Simulation summary

ZrCuSi2 in P4/nmm, (100) surface, ending in ZrCuSi2 over ZrCuSi2 by r²SCAN -> outward relaxation of surface Zr atoms relative to the slab center -0.08 Å, outward relaxation of surface Cu atoms relative to the slab center -0.07 Å
AuNb3(211) surface in Pm-3n, terminated by Nb over NbAu by r²SCAN -> outward relaxation of surface Nb atoms relative to the slab center -0.31 Å
Sr2Ta2O7 in Cmcm, (010) surface, ending in Sr over 2 O by r²SCAN -> outward relaxation of surface Sr atoms relative to the slab center -0.64 Å
La4Al2O9 in P21/c, (001) surface, ending in 2 O over La, La, O, half a plane of O and Al by r²SCAN -> outward relaxation of surface O atoms relative to the slab center -0.58 Å
Al2O9Se3(11-22) surface in P63/m, terminated by O (out of SeO) over 2 O (out of 3 O), SeO, 2 Al (out of Al2SeO), SeO (out of Al2SeO), O (out of 3 O), Se (out of SeO) and 3 O by r²SCAN -> outward relaxation of surface O atoms relative to the slab center 0.32 Å
cubic Br3CsGe(111) surface in Pm-3m, terminated by half a plane of Ge over CsBr3 by r²SCAN+rVV10 -> outward relaxation of surface Ge atoms relative to the slab center 0.15 Å
ThCr2Si2-type As2Ni2Pr(101) surface in I4/mmm, terminated by As over Ni by r²SCAN -> outward relaxation of surface As atoms relative to the slab center 0.03 Å
Ru2Sn3 in P-4c2, (001) surface, ending in half a plane of RuSn2 over Ru by r²SCAN -> outward relaxation of surface Ru atoms relative to the slab center -0.63 Å, outward relaxation of surface Sn atoms relative to the slab center -0.05 Å
F6RhSr(1-10) surface in P-1, terminated by F over F and F by r²SCAN -> outward relaxation of surface F atoms relative to the slab center -0.01 Å
Ag2InPtSc4(10-11) surface in R-3m, terminated by half a plane of In over Sc by r²SCAN -> outward relaxation of surface In atoms relative to the slab center -0.04 Å
CsF6Fe3O6Se2(11-22) surface in P-3m1, terminated by O over half a plane of F, O, half a plane of Se, Fe, half a plane of F, F, O, O, CsFe and O by r²SCAN+U -> outward relaxation of surface O atoms relative to the slab center -0.24 Å
RhZr(210) surface in Pnma, terminated by Rh over Zr by r²SCAN -> outward relaxation of surface Rh atoms relative to the slab center -0.26 Å
AgAlCd2Te4(101) surface in I-42m, terminated by half a plane of Ag over Te by r²SCAN+rVV10 -> outward relaxation of surface Ag atoms relative to the slab center -1.21 Å
Ba4HfO6(11-20) surface in R-3c, terminated by 2 Ba over 2 O by r²SCAN -> outward relaxation of surface Ba atoms relative to the slab center -0.20 Å
CuDy3GeS7(10-10) surface in P63, terminated by S over S and Dy by r²SCAN -> outward relaxation of surface S atoms relative to the slab center -0.03 Å
IrMn3(10-11) surface in P63/mmc, terminated by 2 Mn over MnIr by r²SCAN -> outward relaxation of surface Mn atoms relative to the slab center -0.04 Å
HfMn2Ta(101) surface in P4/mmm, terminated by half a plane of Ta over Mn by r²SCAN -> outward relaxation of surface Ta atoms relative to the slab center -0.21 Å
ε-Fe2N in P-31m, (11-21) surface, ending in half a plane of N over 3 Fe by r²SCAN -> outward relaxation of surface N atoms relative to the slab center -0.31 Å
InSbSe3(001) surface in Pnma, terminated by Se over Sb by r²SCAN+rVV10 -> outward relaxation of surface Se atoms relative to the slab center 0.01 Å
BeBr2(010) surface in Ibam, terminated by Br over Be by r²SCAN+rVV10 -> outward relaxation of surface Br atoms relative to the slab center 0.02 Å
Al8C3N4(10-11) surface in R-3m, terminated by Al over N, Al, C, Al, N, Al and C by r²SCAN -> outward relaxation of surface Al atoms relative to the slab center -0.32 Å
EuMo2O8Tl(201) surface in P4/nnc, terminated by O (out of Mo2O2) over O, half a plane of Mo2O2, O, O, TlEu, O, O, O, Mo2O (out of Mo2O2) and O by r²SCAN -> outward relaxation of surface O atoms relative to the slab center 0.13 Å
O5SeU(10-1) surface in P21/m, terminated by 2 O over O2Se by r²SCAN+rVV10 -> outward relaxation of surface O atoms relative to the slab center -0.01 Å
C22H18CuN10O14S4 in P-1, (1-10) surface, ending in O over half a plane of O2N2H2, H, C2O and N by r²SCAN+rVV10 -> outward relaxation of surface O atoms relative to the slab center -0.06 Å